Simulation summary

| compound | space group | case | functional | result |
|---|---|---|---|---|
| Al2Ga2In2N3AsP2 | P1 | - | DFT (PBEsol) | near-Fermi-level density of states (DOS, window half-width ≈ 0.4 eV) 0.135 states/eV per atom; ΔE_mix vs. R3 Ga4Al2N3AsP2 and R3 In4Al2N3AsP2 -48.76 meV/atom |
| YbZn11 | I41/amd | Cd substituting for Zn (site 1 of 3), 1 in 22 | HSE03 | near-Fermi-level density of states (DOS, window half-width ≈ 0.4 eV) 0.173 states/eV per atom |
| CoIrW2 | P4/mmm | neutral Co on the Ir site, 32-site supercell | DFT (PBEsol) | near-Fermi-level density of states (DOS, window half-width ≈ 0.4 eV) 0.628 states/eV per atom |
| ZnRh5Sc2B2 | P4/mbm | substitutional N on the B site, site fraction 1/8 | HSE06 hybrid DFT | near-Fermi-level density of states (DOS, window half-width ≈ 0.4 eV) 0.268 states/eV per atom |
| ScHf3Te8 | C2/m | neutral Sc interstitial, 24-atom cell | rVV10 | near-Fermi-level density of states (DOS, window half-width ≈ 0.4 eV) 0.289 states/eV per atom |
| Ag3Li4 | I4/mmm | - | revTPSS | near-Fermi-level density of states (DOS, window half-width ≈ 0.4 eV) 0.315 states/eV per atom |
| W2Nb2STe7 | P3m1 | - | rVV10 | near-Fermi-level density of states (DOS, window half-width ≈ 0.4 eV) 0.531 states/eV per atom |
| Ba2Ag4Zn3Ga | P-4m2 | neutral Ag vacancy (site 2 of 3), 30-atom cell | HSE06 hybrid DFT | near-Fermi-level density of states (DOS, window half-width ≈ 0.4 eV) 0.457 states/eV per atom |
| Os2WCr5S8 | P1 | - | TASK | near-Fermi-level density of states (DOS, window half-width ≈ 0.4 eV) 0.435 states/eV per atom |
| Nb3B4 | C2/m | - | HSE06 hybrid DFT | near-Fermi-level density of states (DOS, window half-width ≈ 0.4 eV) 0.249 states/eV per atom |
| TaHf4VC6 | P1 | neutral Hf-site vacancy (site 4 of 4), 36-site supercell | DFT (PBEsol) | near-Fermi-level density of states (DOS, window half-width ≈ 0.4 eV) 0.286 states/eV per atom |
| Ba3CoC4 | P-1 | - | DFT (PBEsol) | near-Fermi-level density of states (DOS, window half-width ≈ 0.4 eV) 0.461 states/eV per atom |